Calculated properties

Within rVV10, Sn3Se4Te2 (space group P3m1) is found to have a frequency of the lowest Γ-point optical mode (negative values denote imaginary frequencies) of 17.78 cm-1.
MgCd4Se5 (space group I-4m2) was studied in WC, where its effective mass of electrons equals 0.09 m₀.